2H-MoSe2 (P63/mmc) with Sb on 1% of the Se sites (3.2×10²⁰ cm⁻³), bulk layered crystal, periodic array of neutral dopants, at the undoped r2SCAN+rVV10 lattice, no spin-orbit coupling by LAK on r2SCAN+rVV10 geometries (remark: not checked against measurements) -> doping-induced valence band edge shift (aligned at the host cores) 0.042 eV, spectral weight retained by the valence band edge 96 %, Sb character of the VBM 2.2 %, CBM shift upon doping, with host-core alignment 0.010 eV, CBM spectral weight 99 %, antimony character of the conduction band edge 0.2 %
amorphous In-Ga-O with In:Ga = 2:1, In atom (bonded to 6 O; 3.59 Å from the defect) at interstitial H (charge +1; as a hydroxyl; nearest metals In at 2.6 Å, In at 2.8 Å, In at 2.8 Å, Ga at 3.3 Å and In at 3.6 Å) by HSE06 on r2SCAN geometries (remark: such values missed their lab check, which had only other elements; a learned potential made the glass) -> C_Q(¹¹⁵In) 162 MHz
hexagonal Re (P63/mmc, hexagonal), Sn diffusion via vacancies, Re-site substitutional–vacancy pair, vacancy also on the Re site by r2SCAN (remark: this method missed its lab check on differences between solutes) -> Ea for diffusion, equilibrium cv 4.73 eV, Q at fixed vacancy concentration 1.48 eV
2H-MoSe2 (P63/mmc, hexagonal), Be-for-Mo substitution, atoms exchanged with reservoirs of the pure elements by HSE06 (remark: a hybrid suits this metal reservoir poorly; not checked against measurements) -> E_form (EF at midgap) 3.99 eV, equilibrium charge state for a mid-gap Fermi level -1 e, formation energy (charge 0, Fermi level at VBM) 4.45 eV, formation energy (charge -1, Fermi level at VBM) 4.70 eV, formation energy (charge -2, Fermi level at VBM) 5.74 eV
hexagonal TaN (P-62m, hexagonal), migration of the Ir interstitial by r2SCAN -> Bader atomic charge of iridium in the transition-state configuration -0.59 e, Ir magnetic moment at the saddle point 0 Bohr magnetons, transition-state relaxation volume 20.7 Å³, shortest Ir–N separation in the transition-state geometry 1.94 Å, shortest Ir–Ta separation in the transition-state geometry 2.22 Å
wurtzite AlN with Ca on 16.7% of the cation sites and Ti on 16.7% of the cation sites, (0001) film at 0% biaxial strain, one quasi-random Al32Ca8Ti8N48 cell, lowest unconstrained path found for polarization reversal in 48 formula units by r2SCAN+rVV10 -> V/N_cation at the transition state 23.45 Å³, (c/a)_TS 1.578, computed band gap (at the transition state) 1.85 eV
isolated Co adatom on Ru(0001) with 25% Pt in the top layer by r2SCAN+rVV10 (remark: the added element's arrangement is assumed) -> adatom–Ru bond length (shortest) at the most stable site 2.42 Å, height above the topmost atom of the clean surface at the most stable adsorption site 1.66 Å, net Bader charge at the lowest-energy adsorption site 0.27 e, absolute value of the Hirshfeld-projected spin moment on the adatom, most stable site 2.18 Bohr magnetons
hydroxylated monoclinic HfO2(-111), with 2.3 terminal OH and 2.3 bridging OH per nm², then modified (OH replaced by Br: 0.8 per nm²), recoil ejection of Br from the surface, kick along the outward normal to the Br atom, which has 3 Br-Hf bonds to the surface and is outermost, 1.31 nm² cell at 0 K by PBEsol on r2SCAN geometries (remark: not checked against measurements) -> rigid dissociation energy for loss of neutral Br (no atoms relaxed) 5.07 eV
a single Bi adatom on monolayer MoTe2 by transition-state theory on r2SCAN+rVV10 (remark: this method missed its lab check on barriers; only a scale, as the barrier is under 3 kT) -> site-to-site jump frequency per path along the easiest direction at 25 °C 1.2e+11 s⁻¹, site-to-site jump frequency per path along the easiest direction at 100 °C 1.7e+11 s⁻¹, site-to-site jump frequency per path along the easiest direction at 250 °C 2.4e+11 s⁻¹, site-to-site jump frequency per path along the easiest direction at 400 °C 3e+11 s⁻¹
zinc-blende AlAs, defect pair of H at an interstitial site and a missing Al atom, charge -2, atom: As with 1 H at 1.51 Å and 3 Al at 2.46 Å, 1.5 Å from the defect by HSE06 ΔSCF on r2SCAN geometries (remark: such values missed their lab check; one k-point can split like atoms by about 0.3 eV) -> ΔBE(As 3d) vs. defect-free bulk -0.18 eV
amorphous Si2N2O with 1.7 NH2, 3.4 OH and 3.4 NH per nm², O atom (in HO2; bonded to O, and to Si of the surface) of the adsorbed product of the step NH2* + H2O2 → OOH* + NH3, coverage 0.85 per nm² by r2SCAN+rVV10 (remark: one small patch, and a learned potential made the glass; the surface is metastable, as it has a lower form; the product may have lower forms) -> bond length d(O-O) 1.47 Å, O–Si bond length to the surface 1.66 Å, z coordinate relative to the highest non-hydrogen atom of the slab without adsorbate -0.1 Å
amorphous In-Ga-Zn-O (In:Ga:Zn = 3:2:1), In atom (bonded to 6 O at 2.09 to 2.23 Å), sample 4, generated by quenching, no defect introduced by r2SCAN (remark: such values missed their lab check, which had only other elements; a learned potential made the glass) -> C_Q(¹¹⁵In) -177 MHz, electric field gradient asymmetry parameter 0.83